When ZnTe (F-43m) is measured, the band gap is 2.3 eV (zincblende).
Q: What does GW (G₀W₀@r2SCAN) give for ZnTe (space group F-43m)?
A: The calculated largest gap near E_F is 2.370 eV and the calculated HOMO-LUMO gap is 2.370 eV.

Task: estimate the SCAN+rVV10 result for a neutral Ag-on-La antisite (site 2 of 2) in La5AgS8 (space group I-4) (28-atom cell).
Answer: calculated largest gap near E_F 1.529 eV and calculated HOMO-LUMO gap 0.143 eV

Measurements on undoped ZnSe0.5Te0.5 (alloy, F-43m) find a band gap of 2.3 eV.
Q: What does DFT (r2SCAN) give for Sb substituting for Se (site 2 of 2) in Zn2SeTe (space group Pmm2) (1 in 6)?
A: The calculated largest gap near E_F is 1.085 eV and the calculated HOMO-LUMO gap is 0.000 eV.

Task: estimate the hybrid DFT (HSE06) result for scheelite ZrGeO₄.
Answer: calculated largest gap near E_F 5.829 eV and calculated HOMO-LUMO gap 5.829 eV

Task: estimate the HISS result for the silver indium aluminum telluride Ag₂InAlTe₄ (space group #82).
Answer: calculated largest gap near E_F 1.954 eV and calculated HOMO-LUMO gap 1.954 eV

Task: estimate the DD-PBE0 result for Va_K× (site 2 of 2) in K₄Ag₂SbBi (space group #38) (32-atom host supercell).
Answer: calculated largest gap near E_F 1.114 eV and maximum spin magnetic moment on a single atom 0.079 μB

Q: What does hybrid DFT (HSE06) give for V substituting for Ta in M'-LuTaO4 (space group P2/c) (1 in 4)?
A: The calculated largest gap near E_F is 3.883 eV and the calculated HOMO-LUMO gap is 3.883 eV.

Task: estimate the DFT (LDA) result for Y substituting for Sc in ScSbTe3 (space group Pnma) (25% Y).
Answer: calculated largest gap near E_F 0.613 eV and calculated HOMO-LUMO gap 0.613 eV

Q: What does DFT (r2SCAN) give for a neutral Hf vacancy in BaPbHf2O6 (space group Amm2) (40-atom cell)?
A: The calculated largest gap near E_F is 2.919 eV and the calculated HOMO-LUMO gap is 0.785 eV.

Q: What does hybrid DFT (HSE06) give for Zn11CdS2Se10 (space group P1) (close pair)?
A: The calculated largest gap near E_F is 2.357 eV and the calculated HOMO-LUMO gap is 2.357 eV.

Q: What does DD-r2SCANH give for In5GaP6 (space group C222)?
A: The calculated largest gap near E_F is 1.675 eV and the calculated HOMO-LUMO gap is 1.675 eV.

Q: What does DD-RSH-CAM give for Mg₆SiO₈ (space group #225)?
A: The calculated largest gap near E_F is 9.139 eV and the calculated HOMO-LUMO gap is 9.139 eV.

Q: What does DFT-PBEsol give for Oᵢ× in zinc gallium tin nitride ZnGa₂SnN₄ (space group #82) (40-atom host supercell)?
A: The calculated largest gap near E_F is 0.554 eV and the calculated HOMO-LUMO gap is 0.554 eV.

Task: estimate the hybrid DFT (HSE06) result for S_As (next to 3 As and 1 Fe) in iron arsenide FeAs₄ (space group #12) (1 out of 24).
Answer: calculated largest gap near E_F 0.281 eV and calculated HOMO-LUMO gap 0.000 eV

Task: estimate the hybrid DFT (HSE06) result for Hf substituting for Pb in PbSe2 (space group I4/mcm) (1 in 8).
Answer: calculated largest gap near E_F 0.549 eV and calculated HOMO-LUMO gap 0.000 eV

Task: estimate the hybrid DFT (HSE06) result for the indium gallium aluminum phosphide InGaAlP₃ (space group #6).
Answer: calculated largest gap near E_F 2.172 eV and calculated HOMO-LUMO gap 2.172 eV